S4Se4TaW3 in P3m1, +0.8% (0001) biaxial strain / PBE+D3(BJ) / lattice strain perpendicular to the (0001) planes: -0.254 %
ordered In0.5Ga0.5S0.125Se0.875 in P3m1, -0.75% (0001) biaxial strain / r2SCAN+D3(BJ) / lattice strain perpendicular to the (0001) planes: 0.469 %
GaIn6P7 in R3m, -0.8% biaxial strain in the (0001) plane / PBEsol / lattice strain perpendicular to the (0001) planes: 0.480 %
HfN3NbZr in P-3m1, -3% (0001) biaxial strain / PBEsol / lattice strain perpendicular to the (0001) planes: 3.022 %
ordered CdIn1.5Ga0.5O4 in R-3m, +1.6% (0001) biaxial strain / PBE / lattice strain perpendicular to the (0001) planes: -1.328 %
Ge3Si2Sn in P3m1, +1% (0001) biaxial strain / r²SCAN / lattice strain perpendicular to the (0001) planes: -0.371 %
ordered Hf0.25Zr0.75 in P63/mmc, +1.6% (0001) biaxial strain / PBEsol / lattice strain perpendicular to the (0001) planes: -1.224 %
ordered W0.25Mo0.75N in P-3m1, +4.5% (0001) biaxial strain / PBE / lattice strain perpendicular to the (0001) planes: -2.494 %
ordered Mg0.2Zn0.8S0.6Se0.4 in R3m, -0.8% (0001) biaxial strain / PBEsol / lattice strain perpendicular to the (0001) planes: 0.540 %
MoSSe in P63mc, +0.8% (0001) biaxial strain / PBE+D3(BJ) / lattice strain perpendicular to the (0001) planes: -0.287 %
Cd5F5LiO3 in R3m, -1% (0001) biaxial strain / PBEsol / lattice strain perpendicular to the (0001) planes: 1.127 %
tridymite-type AlO4P in P63mc, +2.4% (0001) biaxial strain / PBE / lattice strain perpendicular to the (0001) planes: -1.863 %
CuS2Ta in P63mc, +1.5% (0001) biaxial strain / PBE / lattice strain perpendicular to the (0001) planes: -0.989 %
Bi2STe2 in R-3m, -0.8% (0001) biaxial strain / PBE+D3(BJ) / lattice strain perpendicular to the (0001) planes: 0.880 %
PbSb2Te4 in R-3m, +4.5% (0001) biaxial strain / r2SCAN+rVV10 / lattice strain perpendicular to the (0001) planes: -5.248 %
C4Si2TaW in P3m1, -1.6% (0001) biaxial strain / r²SCAN / lattice strain perpendicular to the (0001) planes: 0.920 %